First-principles data

Within DFT (PBEsol), Ir2Mg2Ge (space group Immm) is found to have a mean atomic volume of 16.9 Å3/atom. Ba2CuO2Cl (space group R-3m) was studied in HSE06, of the electrons alone, at long wavelengths, where its birefringence δ equals 0.074 and its optical index n equals 1.797. Within r2SCAN+rVV10, Pb4InTe5 (space group I4/mmm) is found to have a mean atomic volume of 33.4 Å3/atom. Within r2SCAN meta-GGA, the (110) surface of Lu2Hf2O7 (space group C2/m) is found to have a surface energy γ of 1.35 J/m^2. Mn5GeSi2 (space group Amm2) was studied in r2SCAN, from the optical spectrum, where its plasma frequency of the conduction electrons equals 3.14 eV. Within r2SCAN meta-GGA, a (331)-oriented surface of AgMgSb (space group F-43m) (remark: perhaps lowered by a distortion) is found to have a surface energy γ of 0.74 J/m^2. Within HSE06 hybrid DFT, GaHo3O6 (space group Cmc2_1) (remark: 4f levels left out) is found to have a calculated bandgap of 5.33 eV. AgMgLa (space group P-62m) was studied in r2SCAN, with independent particles, where its extinction coefficient k of the film at 248 nm equals 1.62 and its index of refraction of the film at 248 nm equals 1.51.